formula  space group  case  method  remark  defect formation energy [eV]
CoNiSi4  R-3m  neutral Si-on-Ni antisite, 24-atom cell, from the pure elements  PET-OMat-S (machine-learned potential)  -  3.21
BaCdAlSi2  P3m1  neutral Al vacancy, 30-atom cell, from the pure elements  AM05  doubtful: it includes the strain energy of another functional's geometry  0.75
cubic Al12Nb  Im-3, No. 204  neutral point defect B(i), 26-atom supercell, Al-rich conditions  PET-OMat-S (machine-learned potential)  -  0.60
orthorhombic ordered Ga0.25In0.75Sb  Amm2, No. 38  neutral point defect V(Ga), 32 atoms per supercell, pure elements as reference  PBEsol  -  2.01